First-principles data

bilayer of GaSe-type GaInS2 (S-Ga-In-S from the bottom) on ZrS2 in AbC CbbC stacking, stacking listed bottom to top, anions in uppercase, layers strained to a common in-plane lattice constant by LDA (remark: not checked against measurements) => energy relative to AbC AccA stacking 62.90 meV per unit cell, d$_{int}$ (distance between the layers' facing atomic planes) 3.485 Å, Δφ (electrostatic potential in vacuum, above minus below) -179.7 mV